First-principles data

Crystal & Symmetry & System & Method & Remark & Spin-up minus spin-down electron count in the atom's Voronoi cell [electrons] \\
\hline
diamond cubic Si & Fd-3m & Au on Si's site next to N on Si's site, charge -1, spin 1/2, about Cs symmetry, nucleus: Au with 3 Si at 2.36 to 2.38 Å, part of the defect and with the most spin & r2SCAN on HSE06 geometries & - & 0.196 \\
4H-SiC & P6$_3$mc & F-F pair ($\mathrm{F_{C}}$–$\mathrm{F_{i}}$), 4H polytype, charge +1, spin 1/2, on the quasi-cubic site of C, about C1 symmetry, nucleus: Si with 1 F at 1.80 Å and 3 C at 1.83 to 1.85 Å, 3.63 Å from the atom with the most spin & DD-PBE0 on HSE06 geometries & probably depends on the cell's size & 0.123 \\